DFT-HSE06 predicts that a thin film exposing the (001) face of CaPd$_2$Sn (approximately 11 Å thick, indexed in the ordered unit cell, with Sr on the outermost Ca sites) has a calculated band gap of 0.00 eV.